Calculated properties

With r²SCAN, we obtain for cubic Cu3 S4 Sb1 (P-43m) (uniaxial strain ε = -2.4% along [111]) a lowest optical phonon at the zone centre (negative if imaginary) of 73.18 cm⁻¹.
Calculations on CuBS2 (I-42d) with r2SCAN+D4 yield a mean electronic relative permittivity of 7.808 and a long-wavelength refractive index (mean over directions) of 2.794.